Calculated properties

When Cs3Ag2Cl3IBr (space group I-4m2) is calculated with r²SCAN (remark: doubtful: the cell and its end members may not have kept one structure), the mixing energy relative to Cs3Ag2Cl3Br2 and Cs3Ag2Cl3I2 in the I4/mmm structure is -1.654 meV per atom.